Calculated properties

DFT (PBEsol) run on AgLaSn (space group No. 139) finished: direction-averaged Drude plasma frequency = 2.910 eV, intraband plasma frequency ωp (E ∥ ab) = 2.666 eV, c-axis unscreened plasma energy = 3.346 eV, orientationally averaged ρλ figure of merit = 17.73 10⁻¹⁶ Ω m², basal-plane ρλ = 21.82 10⁻¹⁶ Ω m², ρλ along the c-axis = 12.90 10⁻¹⁶ Ω m²
DFT (r2SCAN) run on SrZn3Si (space group I4mm) finished: direction-averaged Drude plasma frequency = 5.410 eV, intraband plasma frequency ωp (E ∥ ab) = 5.329 eV, c-axis unscreened plasma energy = 5.569 eV, orientationally averaged ρλ figure of merit = 14.84 10⁻¹⁶ Ω m², basal-plane ρλ = 15.16 10⁻¹⁶ Ω m², ρλ along the c-axis = 14.22 10⁻¹⁶ Ω m²